Computed values

When wolframite-type WMnO4 is calculated with Boltzmann equation in r2SCAN (remark: without scattering by spins), the κ$_{ph}$ anisotropy ratio (max/min, 300 K, r2SCAN-BTE) is 2.15, the lowest directional κ$_{L}$ at room temperature (r2SCAN) is 3.67 W m-1 K-1 and the isotropic average of the lattice thermal conductivity tensor at room temperature (Boltzmann transport, r2SCAN meta-GGA) is 5.57 W m-1 K-1.
We ran DFT (r2SCAN) on orthorhombic Y$_{2}$CuGaGe$_{2}$ in Pmm2 and found that its mean atomic volume is 20.0 Å3/atom.
We ran r2SCAN+U+rVV10 on orthorhombic La$_{3}$FeO$_{6}$ in Cmc2$_{1}$ and found that its bulk modulus K is 128 GPa.
We ran DFT (r2SCAN) on the (11-21) surface of Ga3SiCN3 in P3m1 (remark: may be polar) and found that its surface formation energy is 2.52 J/m².
We ran DFT (r2SCAN) on Cs5Bi2 in R-3m and found that its mean atomic volume is 56.8 Å3/atom.
We ran hybrid DFT (HSE06) on LiNiPO4 in Cmcm and found that its phonon MFP at 50% of cumulative κ$_{L}$ at room temperature from the HSE06 Boltzmann transport equation is 25.6 nm and its relative weight of the four-phonon channel in the scattering of phonons that carry heat, from HSE06-based Boltzmann transport at room temperature is 6.6 %.
When tetragonal LiHf$_{3}$N$_{4}$ in I4/mmm is calculated with DFT (r2SCAN), the √⟨v_F²⟩ is 9.07 10⁵ m/s, the a-axis plasma energy ħω_p is 5.39 eV, the intraband plasma frequency for b-axis polarisation is 5.39 eV and the unscreened plasma frequency along c is 4.13 eV.
When monoclinic SrLaFeRuO$_{6}$ in Pc is calculated with DFT (r2SCAN), the shear modulus is 74 GPa and the E is 194 GPa.
We ran hybrid DFT (HSE06) on orthorhombic BaCr$_{2}$O$_{4}$ in Pmmn and found that its theoretical bandgap energy is 3.75 eV.
We ran DFT (r2SCAN) on the (010) surface of Zr2Ni6Cu in C2/m (no spin) and found that its surface formation energy is 2.35 J/m².
When Hf4C3N in R-3m is calculated with the Boltzmann equation for a metal (r2SCAN, scaled by Ziman's formula, with PBEsol's spin-orbit correction), the Ziman resistivity ρ$_{e}$-ph at T = 77 K (r²SCAN plus SOC correction, if any) is 1.19 μΩ cm.
We ran the Bethe-Salpeter equation for an X-ray absorption spectrum (on r2SCAN's bands) on monoclinic RbAlP in C2/m and found that its P K-edge XANES first-peak cross section (BSE) is 0.24 Mb.
We ran Boltzmann equation in r2SCAN on rhombohedral LiGe$_{3}$SbTe$_{5}$ in R3m and found that its fractional contribution of intermode tunnelling to κ$_{ph}$ at room temperature from the phonon Boltzmann equation in r2SCAN is 27.79 %, its κ$_{ph}$ anisotropy ratio (max/min, 300 K, r2SCAN-BTE) is 3.26, its lattice thermal conductivity along the least conductive direction at room temperature (BTE, r2SCAN) is 0.34 W m-1 K-1, its mean relative spectral width of the phonon modes at room temperature from Boltzmann transport theory at the r²SCAN level is 7.24 % and its κ$_{l}$,avg at room temperature (r²SCAN) is 0.857 W m-1 K-1.
We ran DFT (PBEsol) on Sc2Si in Pnma and found that its magnetic moment per atom is 0.00 Bohr magnetons per atom.
We ran DFT (r2SCAN) on Li2CuGa in F-43m and found that its E$_{form}$ is -0.25 eV/atom.
We ran r2SCAN+rVV10 on rhombohedral Rh$_{4}$GaGe$_{3}$ in R3 and found that its a-axis plasma energy ħω_p is 2.98 eV, its intraband plasma frequency for b-axis polarisation is 2.98 eV, its unscreened plasma frequency along c is 3.02 eV and its maximum directional plasma frequency ω$_{p}$,max is 3.02 eV.